Computed values

HSE06 gives the C–vacancy complex (CSi–VSi) in diamond cubic Si (charge +1, spin 1/2, about C3v symmetry, nucleus: Si with 4 Si at 2.35 to 2.38 Å, 3.4 Å from the atom with the most spin, mean of 3 alike) (remark: sensitive to the k-mesh; the isotropic part lacks core polarization) an A_iso(²⁹Si) of -32.7 MHz and a ²⁹Si anisotropic HFCC A_aniso (A∥ = A_iso + 2A_aniso) of -7.03 MHz.